GGA-PBEsol gives LaYO3 (lanthanum yttriate) in P3m1, trigonal (-0.75% axial strain in the [0001] direction) a ΔE vs. the undeformed cell of 0.321 meV per atom and a stress along the uniaxial loading direction (positive for tension) of -0.804 GPa. r2SCAN+rVV10 gives ordered Sn0.25Ge0.375Si0.375 in Cm, monoclinic (uniaxial strain ∥ [001]: +1.6%, transverse dimensions constant) a ΔE vs. the undeformed cell of 2.295 meV per atom and a stress along the uniaxial loading direction (positive for tension) of 1.968 GPa. PET-OMat-S (machine-learned potential) predicts that CaSnPbCl6 in P312 (-2.4% biaxial strain in the (0001) plane) has a ΔE vs. the undeformed cell of 3.768 meV per atom and a mean in-plane stress σ∥ (positive = tensile) of -0.779 GPa. r²SCAN gives CdHgSe2 in P-4m2 (-1% biaxial strain in the (001) plane) a ΔE vs. the undeformed cell of 0.775 meV per atom and a mean in-plane stress σ∥ (positive = tensile) of -0.409 GPa. MACE-MPA-0 (machine-learned potential) gives rhombohedral elemental antimony in R-3m, rhombohedral (under biaxial strain of -1% in the (0001) plane) a ΔE vs. the undeformed cell of 1.210 meV per atom and a mean in-plane stress σ∥ (positive = tensile) of -0.593 GPa. GGA-PBEsol predicts that SnPb6S7 in R-3, rhombohedral (-2% axial strain in the [11-20] direction) has a ΔE vs. the undeformed cell of 1.420 meV per atom and a stress along the uniaxial loading direction (positive for tension) of -1.033 GPa. PET-OMat-S (machine-learned potential) gives a sheet of HfTaSe4 (-1.5% biaxial strain in its plane) a ΔE vs. the undeformed cell of 4.719 meV per atom and a mean normal membrane stress (tension positive) of -1.369 N/m. GGA-PBE gives β-trisilicon tetranitride ((0001)-plane biaxial strain: +1.5%, cell clamped out of plane) a ΔE vs. the undeformed cell of 8.555 meV per atom and a mean in-plane stress σ∥ (positive = tensile) of 8.341 GPa. SCAN predicts that rock-salt scandium mononitride in Fm-3m, cubic (under biaxial strain of +2.4% in the (001) plane) has a ΔE vs. the undeformed cell of 14.90 meV per atom and a mean in-plane stress σ∥ (positive = tensile) of 9.696 GPa. PET-OMAD-S (machine-learned potential) gives cubic perovskite NbSrO3 in Pm-3m, cubic (uniaxial strain ∥ [111]: +2.4%, transverse dimensions constant) a ΔE vs. the undeformed cell of 5.627 meV per atom and a stress along the uniaxial loading direction (positive for tension) of 5.718 GPa. r²SCAN gives ZnHgSTe in P3m1, trigonal (under biaxial strain of +1.5% in the (0001) plane) a ΔE vs. the undeformed cell of 3.624 meV per atom and a mean in-plane stress σ∥ (positive = tensile) of 1.447 GPa. GGA-PBEsol gives Ta3LaO9 in C2/m, monoclinic (+1.6% axial strain in the [001] direction) a ΔE vs. the undeformed cell of 1.968 meV per atom and a stress along the uniaxial loading direction (positive for tension) of 2.973 GPa. GFN1-xTB (tight binding) gives cubic gallium(III) phosphide (under biaxial strain of -1% in the (110) plane) a ΔE vs. the undeformed cell of 2.012 meV per atom and a mean in-plane stress σ∥ (positive = tensile) of -1.452 GPa. GGA-PBEsol gives KCsHCl in P4mm, tetragonal (+1.2% axial strain in the [001] direction) a ΔE vs. the undeformed cell of 0.190 meV per atom and a stress along the uniaxial loading direction (positive for tension) of 0.198 GPa. PET-OMat-S (machine-learned potential) predicts that In2Ni3PBr in R3m, rhombohedral (under biaxial strain of -1% in the (0001) plane) has a ΔE vs. the undeformed cell of 1.337 meV per atom and a mean in-plane stress σ∥ (positive = tensile) of -1.305 GPa. modified Tersoff (force field) predicts that Si (elemental silicon) in C2/m, monoclinic ((001)-plane biaxial strain: +1.6%, cell clamped out of plane) has a ΔE vs. the undeformed cell of 6.936 meV per atom and a mean in-plane stress σ∥ (positive = tensile) of 3.218 GPa. LDA gives CuPt-ordered InAs0.5Sb0.5 (sheared by +3.6% between the [1-100] and [11-20] axes) a ΔE vs. the undeformed cell of 2.998 meV per atom and a stress in shear of 0.902 GPa. GGA-PBEsol gives SnZnHgS4 in I-4, tetragonal (-3% axial strain in the [110] direction) a ΔE vs. the undeformed cell of 3.000 meV per atom and a stress along the uniaxial loading direction (positive for tension) of -1.295 GPa. MACE-MPA-0+D3(BJ) (machine-learned potential) gives Zn2SiO4 in I-42d (+6.75% shear strain between [110] and [001]) a ΔE vs. the undeformed cell of 10.61 meV per atom and a stress in shear of 4.329 GPa. GGA-PBEsol gives ordered W0.75Mo0.25O3 in Pmm2, orthorhombic (+1.5% axial strain in the [001] direction) a ΔE vs. the undeformed cell of 1.327 meV per atom and a stress along the uniaxial loading direction (positive for tension) of 2.186 GPa. MACE-MPA-0 (machine-learned potential) gives ordered Sn0.5Si0.5O2 in C2, monoclinic (+0.75% axial strain in the [010] direction) a ΔE vs. the undeformed cell of 0.123 meV per atom and a stress along the uniaxial loading direction (positive for tension) of 0.285 GPa. MACE-MPA-0 (machine-learned potential) gives Ba2LiScO4 in P4/mmm (-0.5% biaxial strain in the (001) plane) a ΔE vs. the undeformed cell of 0.483 meV per atom and a mean in-plane stress σ∥ (positive = tensile) of -0.887 GPa. PET-MAD-S 1.6 (machine-learned potential) predicts that GaAl3O6 in Cm (+1.2% shear strain between [100] and [010]) has a ΔE vs. the undeformed cell of 0.526 meV per atom and a stress in shear of 1.468 GPa. Stillinger-Weber (force field) gives ordered Cd0.375Zn0.625S in P3m1, trigonal (+3% axial strain in the [1-100] direction) a ΔE vs. the undeformed cell of 6.525 meV per atom and a stress along the uniaxial loading direction (positive for tension) of 3.249 GPa.